Computed values

When FeAl3O6 (R3) is calculated with HSE06, the calculated least direct gap is 4.05 eV, the density is 4.36 g/cm³ and the energy above competing phases is 30 meV/atom.
When Ac2MgTiO6 (R-3) is calculated with HSE06, the calculated least direct gap is 5.01 eV.